DFT results

Compound & Case & Method & Remark & Result \\
\hline
a-Ta$_{2}$O$_{5}$/O-Mo(PhEt)(PhEt·H)* with 4.7 OH nm⁻², formed via O-H* + Mo(PhEt)2 → O-Mo(PhEt)(PhEt·H)* & H2 adsorbed, 1.27 nm² cell & r2SCAN+rVV10 & includes a rearrangement of the surface; one patch of a glass that a learned potential made; the precursor's own reaction is doubtful; the slab has a lower form & shortest distance from the molecule's H to the surface's O 2.50 Å; net Bader charge of the adsorbed molecule 0.00 e \\
SiO$_{2}$ (amorphous, Si-CH$_{3}$ surface density 4.1/nm²) & bis(cyclopentadienyl)ruthenium adsorbed, 1.45 nm² cell & r2SCAN+rVV10 & one patch of a glass that a learned potential made; the slab may have a lower form & shortest distance from the molecule's H to the surface's O 2.50 Å; net Bader charge of the adsorbed molecule 0.01 e \\
Pt(111) (clean surface) & H2O adsorbed on a full inhibitor layer of acetylacetone (enol) (bound by Hacac → C5H7O2* + ½ H2; 2.4 per nm²), 1.67 nm² cell & r2SCAN+rVV10 & - & shortest distance from the molecule's H to the surface's O 2.08 Å; net Bader charge of the adsorbed molecule -0.03 e \\
amorphous Si$_{2}$N$_{2}$O slab bearing NH$_{2}$ (1.7 nm⁻²), OH (3.4 nm⁻²) and NH (3.4 nm⁻²) & tetrakis(dimethylamido)hafnium adsorbed on a full inhibitor layer of (dimethylamino)trimethylsilane (bound by SiMe3(NMe2) + H* → SiC3H9* + C2H7N; 2.5 per nm²), less one molecule per cell,, 1.18 nm² cell & r2SCAN+rVV10 & one patch of a glass that a learned potential made; the slab has a lower form & shortest distance from the molecule's H to the surface's O 2.41 Å; height of the precursor's Hf above the undisturbed layer's top heavy atom 1.6 Å; net Bader charge of the adsorbed molecule 0.01 e \\
Mo(110), with half a layer of O in threefold hollows (2×1) & bis(ethylcyclopentadienyl)ruthenium adsorbed on a full inhibitor layer of (dimethylamino)trimethylsilane (bound by SiMe3(NMe2) → SiC3H9* + C2H6N*; 1.1 per nm²), 1.82 nm² cell & r2SCAN+rVV10 & - & shortest distance from the molecule's H to the surface's O 2.22 Å; height of the precursor's Ru above the undisturbed layer's top heavy atom 1.5 Å; net Bader charge of the adsorbed molecule 0.01 e \\
a-MoO$_{3}$ surface (4.1 OH nm⁻²) representing the native oxide of molybdenum & bis(ethylcyclopentadienyl)ruthenium adsorbed on a full inhibitor layer of aniline (bound by aniline + OH* → C6H6N* + H2O; 2.7 per nm²), 1.46 nm² cell & r2SCAN+rVV10 & one patch of a glass that a learned potential made & shortest distance from the molecule's H to the surface's O 2.43 Å; height of the precursor's Ru above the undisturbed layer's top heavy atom -1.2 Å; net Bader charge of the adsorbed molecule 0.08 e \\
Si(100)-(2×1), with one H on each dimer atom & H2O adsorbed on a full inhibitor layer of butylphosphonic acid (bound by BuPO3H2 + H* → PC4H10O3* + H2; 5.1 per nm²), 1.18 nm² cell & r2SCAN+rVV10 & - & shortest distance from the molecule's H to the surface's O 1.83 Å \\
amorphous Si$_{3}$N$_{4}$ with 4.3×10¹⁴ cm⁻² NH$_{2}$ and 4.3×10¹⁴ cm⁻² NH & H2O adsorbed on a full inhibitor layer of 2,2,6,6-tetramethyl-3,5-heptanedione (enol) (bound by Hthd + NH2* → C11H19O2* + NH3; 1.7 per nm²), 1.16 nm² cell & r2SCAN+rVV10 & one patch of a glass that a learned potential made; the slab has a lower form & shortest distance from the molecule's H to the surface's O 1.73 Å; shortest distance from the molecule's O to the surface's H 1.95 Å; net Bader charge of the adsorbed molecule -0.01 e \\
Co(0001) (clean surface) & H2O adsorbed on a full inhibitor layer of acetic acid (bound by AcOH → C2H3O2* + ½ H2; 6.8 per nm²), 1.47 nm² cell & r2SCAN+rVV10 & - & shortest distance from the molecule's H to the surface's O 1.74 Å; net Bader charge of the adsorbed molecule -0.03 e \\
Cu2O(100) with 5.6 bridging OH per nm² (a model of copper's native oxide), carrying the product of O-H* + Ru(EtCp)(NC4H4) → O-Ru(EtCp)* + pyrrole & H2 adsorbed, 1.43 nm² cell & r2SCAN+rVV10 & the precursor's own reaction is doubtful & shortest distance from the molecule's H to the surface's O 2.46 Å; net Bader charge of the adsorbed molecule -0.01 e \\
amorphous WO3 with 4.1 OH per nm² (a model of tungsten's native oxide), carrying the product of O-H* + Ru(cymene)(chd) → O-Ru(chd)(cymene·H)* & H2 adsorbed, 1.46 nm² cell & r2SCAN+rVV10 & one patch of a glass that a learned potential made & shortest distance from the molecule's H to the surface's O 2.66 Å; net Bader charge of the adsorbed molecule 0.00 e \\
disordered RuO2 layer on Ru(0001), with 3.8 OH per nm² (a model of ruthenium's native oxide) & bis(ethylcyclopentadienyl)ruthenium adsorbed on a full inhibitor layer of acetic acid (bound by AcOH + OH* → C2H3O2* + H2O; 3.8 per nm²), less one molecule per cell,, 1.57 nm² cell & r2SCAN+rVV10 & a better pose may have been missed; one patch of a glass that a learned potential made; the reference layer relaxed to a lower form & shortest distance from the molecule's H to the surface's O 2.40 Å; height of the precursor's Ru above the undisturbed layer's top heavy atom 0.0 Å; net Bader charge of the adsorbed molecule 0.14 e \\